crystal, system, method, remark, electromechanical coupling coefficient k_t² [%]
wurtzite GaN containing 33.3 at.% gadolinium relative to total cations, "(0001) growth plane, -1% biaxial strain, disorder represented by a single quasi-random Ga32Gd16N48 supercell", PBEsol, not checked against measurements, 5.7
"wurtzite Al0.67Sc0.33N doped with Hf (12.5% of cation sites), charge-compensated by cation vacancies (4.17% of cation sites)", "zero external stress, random alloy modelled by one Al24Sc16Hf6N48 SQS", r2SCAN, the same calculation in r2SCAN+rVV10 missed its lab check; functionals disagree widely, 27.4
wurtzite GaN containing 33.3 at.% lutetium relative to total cations, "(0001) growth plane, +1% biaxial strain, disorder represented by a single quasi-random Ga32Lu16N48 supercell", r2SCAN, not checked against measurements, 13.1
wurtzite AlN with 8.33% Li and 8.33% P on the cation sublattice, "zero external stress, random alloy modelled by one Al40Li4P4N48 SQS", r2SCAN, the same calculation in r2SCAN+rVV10 missed its lab check, 4.5
wurtzite AlN with Ga on 8.33% of the cation sites and Y on 8.33% of the cation sites, "stress-free, one quasi-random Al40Ga4Y4N48 cell", HSE06, the same calculation in r2SCAN+rVV10 missed its lab check, 7.8
wurtzite GaN with 8.33% Sr and 8.33% Si on the cation sublattice, "zero external stress, random alloy modelled by one Ga40Sr4Si4N48 SQS", LDA, not checked against measurements, 2.8
wurtzite AlN with 12.5% Sr and 12.5% Ti on the cation sublattice, "zero external stress, random alloy modelled by one Al36Sr6Ti6N48 SQS", HSE06, the same calculation in r2SCAN+rVV10 missed its lab check, 5.1
wurtzite AlN with 16.7% Mg and 8.33% Ta on the cation sublattice, "zero external stress, random alloy modelled by one Al36Mg8Ta4N48 SQS", PBEsol, the same calculation in r2SCAN+rVV10 missed its lab check, 12.3
wurtzite Al0.67Sc0.33N containing 16.7 at.% yttrium relative to total cations, "(0001) growth plane, -2% biaxial strain, disorder represented by a single quasi-random Al24Sc16Y8N48 supercell", r2SCAN+rVV10, this method missed its lab check, 17.9
wurtzite AlN with 16.7% Mg and 16.7% Hf on the cation sublattice, "zero external stress, random alloy modelled by one Al32Mg8Hf8N48 SQS", r2SCAN, the same calculation in r2SCAN+rVV10 missed its lab check, 17.4
wurtzite Al0.75Sc0.25N with 2.08% Mg and 2.08% Si on the cation sublattice, "zero external stress, random alloy modelled by one Al34Sc12SiMgN48 SQS", HSE06, the same calculation in r2SCAN+rVV10 missed its lab check, 15.5
wurtzite GaN containing 33.3 at.% erbium relative to total cations, "zero external stress, random alloy modelled by one Ga32Er16N48 SQS", PBEsol, not checked against measurements, 10.7